When AlYTeO$_{6}$ (space group P$\bar{3}$1c) is calculated with r2SCAN+rVV10, the B$_{0}$ is 169 GPa.
We ran r2SCAN on Mg$_{2}$GeSiN$_{4}$ (space group I$\bar{4}$2m) and found that its B$_{0}$ is 182 GPa.
We ran r2SCAN+rVV10 on SnLi$_{2}$S$_{3}$ (space group C2/c) and found that its B$_{0}$ is 48 GPa.
We ran r2SCAN on Y$_{2}$PbF$_{8}$ (space group C2/m) and found that its B$_{0}$ is 94 GPa.
When BeNaAsO$_{4}$ (space group I$\bar{4}$) is calculated with r2SCAN+rVV10, the B$_{0}$ is 67 GPa.
Experimentally, ZnTe (F-43m) has a bulk modulus of 50.9 GPa. When wurtzite zinc telluride (space group P6$_{3}$mc) is calculated with r2SCAN, the B$_{0}$ is 49 GPa.
When Heusler SnZrCo$_{2}$ (space group Fm$\bar{3}$m) is calculated with r2SCAN, the B$_{0}$ is 162 GPa.
When Ba$_{3}$Si$_{6}$O$_{12}$N$_{2}$ (space group P$\bar{3}$) is calculated with r2SCAN, the B$_{0}$ is 78 GPa.